{"formula": "Na2TlPSe4", "sg": "#121", "xc": "GGA-PBEsol", "bulk modulus K [GPa]": 23}
{"formula": "Ba2Ca2Ag4As3P", "sg": "#8", "xc": "GGA-PBEsol", "bulk modulus K [GPa]": 58}
{"formula": "scandium sesquisulfide", "sg": "#15", "xc": "PET-OMAD-S (machine-learned potential)", "bulk modulus K [GPa]": 61}
{"formula": "Ta7Mo", "sg": "#65", "xc": "HSE", "bulk modulus K [GPa]": 210}
{"formula": "TiVP", "sg": "#59", "xc": "MACE-MPA-0 (machine-learned potential)", "remark": "doubtful", "bulk modulus K [GPa]": 211}
{"formula": "SrMg2Au", "sg": "#63", "xc": "GGA-PBEsol", "bulk modulus K [GPa]": 40}
{"formula": "barium pernitride", "sg": "#139", "xc": "r²SCAN", "bulk modulus K [GPa]": 64}
{"formula": "Sr3STe2", "sg": "#164", "xc": "r²SCAN", "bulk modulus K [GPa]": 39}
{"formula": "GeHfO3", "sg": "#160", "xc": "GGA-PBEsol", "bulk modulus K [GPa]": 125}
{"formula": "GaIn2AlN4", "sg": "#82", "xc": "GGA-PBEsol", "bulk modulus K [GPa]": 163}
{"formula": "Zr2N2O", "sg": "#139", "xc": "GGA-PBEsol", "bulk modulus K [GPa]": 157}
{"formula": "Ba2RhTaO6", "sg": "#225", "xc": "HSE", "bulk modulus K [GPa]": 182}
{"formula": "Ba3Ca4O7", "sg": "#71", "xc": "rigid-ion Morse (force field)", "bulk modulus K [GPa]": 76}
{"formula": "BaSr5Mg2Ag4", "sg": "#139", "xc": "PET-MAD-S 1.6 (machine-learned potential)", "bulk modulus K [GPa]": 28}
{"formula": "Sr2PtRh3", "sg": "#166", "xc": "HSE", "bulk modulus K [GPa]": 121}
{"formula": "Sc3PdGa3Ge2", "sg": "#189", "xc": "SevenNet-0 (machine-learned potential)", "bulk modulus K [GPa]": 90}